Computed values

Crystal, Symmetry, Case, Method, Remark, Result, observed
Mn2Te3, "P6_3/mcm, no. 193", "(10-11)-oriented surface, 8.1 Å slab", LDA, -, density of states N(E) averaged over approximately E_F ± 0.2 eV 0.617 states/eV per atom; spin polarization near E_F -15.29 %; maximum local spin moment 3.399 Bohr magnetons, -
MgPbSnSe3, P3m1, "(11-20) surface, 4.1 Å film", SevenNet-0 (machine-learned potential), -, surface energy γ 0.12 J/m², -
Y2Au2Hg3, "C2/m, no. 12", -, PBEsol, -, density of states N(E) averaged over approximately E_F ± 0.4 eV 0.534 states/eV per atom, -
Mg2MnI6, "P-31m, no. 162", "free-standing 2D crystal, 1-layer", LDA, -, total magnetic moment per atom 0.56 Bohr magnetons per atom, -
NbWMo4, "Cmm2, no. 35", "(010)-oriented surface, 11.2 Å slab", r2SCAN, -, surface energy γ 2.99 J/m², -
Sc3Pt2Ga3, -, "(10-10)-oriented film, roughly 12 angstroms thick, using the ordered phase's crystallographic axes, outermost platinum atoms replaced by nickel", BEEF-vdW, -, vacuum work function 3.73 eV, -
Sn2CdSeTe2, "C2, no. 5", -, PBEsol, -, mean atomic volume 28.1 Å³ per atom, -
TiPdSi, Pnma, "(110) surface, 8.0 Å film", r2SCAN, -, average nearest-neighbour interatomic distance 2.436 Å; film thickness measured between the outermost atomic centers 7.335 Å; minimum nearest-neighbour distance 2.327 Å, -
YAgSe2, "P-3m1, no. 164", "(11-20)-oriented surface, 12.1 Å slab", mBEEF, doubtful: it includes the strain energy of another functional's geometry, surface energy γ 0.48 J/m², -
Ta10Nb2Ru3, Cm, -, r2SCAN, -, average distance from Nb to its 8 nearest neighbors 2.788 Å; average distance from Ta to its 8 nearest neighbors 2.814 Å, -
MnGaGe, P4/nmm, -, r2SCAN+rVV10, -, density of states N(E) averaged over approximately E_F ± 0.4 eV 0.455 states/eV per atom; spin polarization near E_F -21.08 %; maximum local spin moment 3.365 Bohr magnetons, "ordered moment = 1.66 μB (Cu2Sb type, for Mn, M(I) site)"
K2Pt, Fm-3m, -, vdW-DF3-opt1, doubtful: it includes the strain energy of another functional's geometry, ΔH_f 0.02 eV atom⁻¹, -
Sc4Co2Cu, "R-3m, no. 166", -, optB86b-vdW, -, density of states N(E) averaged over approximately E_F ± 0.2 eV 0.737 states/eV per atom, -
YAuBi2, "P4/mmm, no. 123", "neutral antisite gold on the yttrium sublattice, simulation box of 32 atoms", r2SCAN, -, density of states N(E) averaged over approximately E_F ± 0.4 eV 0.470 states/eV per atom, -
AgSn4Se5, "I4/m, no. 87", "(100)-oriented surface, 9.2 Å slab", PBEsol, -, density of states N(E) averaged over approximately E_F ± 0.2 eV 0.308 states/eV per atom, -
CrCo2Ga, P4/mmm, "neutral Co vacancy, 32-atom cell", HSE06, -, density of states N(E) averaged over approximately E_F ± 0.4 eV 0.481 states/eV per atom, -